Computed values

- FeCu2 [P21/m]: EAM (force field) (remark: not the ground state) average volume per atom 12 Å^3/atom
- FeAg3 [Pm-3m]: r²SCAN+rVV10 (remark: not the ground state) average volume per atom 16 Å^3/atom
- K2PdHg2Cl8 [C2/m]: rVV10 average volume per atom 26 Å^3/atom
- NbPtS2Se2 [Pm], at 3 GPa: GFN1-xTB (tight binding) (remark: doubtful: it relaxed to a cell whose proportions differ from the given one's by over 8%) average volume per atom 16 Å^3/atom